tetragonal Ga₂Co₂Y in I4/mmm / PET-OMat-S (machine-learned potential) / heat of formation -0.42 eV/atom
K5AgO2Te in P4/mmm / HISS (remark: without LO-TO splitting) / highest optical phonon frequency at Γ 540 cm-1
hexagonal Mn₃GeSn₂ in P6/mmm, FM state / TPSS / net magnetic moment μ 1.12 μ_B/atom
tetragonal Pt₂VTa in P4/mmm / PET-OMat-S (machine-learned potential) (remark: without LO-TO splitting) / highest optical phonon frequency at Γ 280 cm-1
tetragonal GaPtZr₄ in I422 / DFT (r2SCAN) / density of electronic states g(E) within roughly 0.2 eV on either side of the Fermi level 0.970 states/eV per atom
Mn4Co2SiGe in P-4m2 / DFT (r2SCAN) (remark: doubtful) / net magnetic moment μ 0.75 μ_B/atom
tetragonal La₂AsN in P4/mmm, uniaxial strain ε = -1.2% along [110] / PBEsol+D3 / strain energy per atom 2.226 meV per atom / stress along the uniaxial loading direction (positive for tension) -2.594 GPa
tetragonal In₅FeY in P4/mmm / DFT (PBEsol) (remark: not the ground state) / net magnetic moment μ 0.11 μ_B/atom
tetragonal NiPt₂Co₃Mo₂ in I4̄m2 / DFT (r2SCAN) / net magnetic moment μ 0.54 μ_B/atom
tetragonal B₇N₄P₃ in I4̄m2 / hybrid DFT (HSE06) / calculated minimum direct energy gap 1.607 eV
monoclinic Ga₂MgSrBaSb₄ in Cm / DFT (r2SCAN) / ρ 5.518 g/cm³ / average nearest-neighbour interatomic distance 2.925 Å / lattice constant a 16.64 Å / unit cell dimension b 4.846 Å / unit-cell parameter c 7.021 Å / conventional unit cell angle β 111.4 °
rhombohedral CrRbSe₂ in R3̄m, parallel spin alignment / DFT (PBEsol) / mean atomic volume 23.9 Å³/atom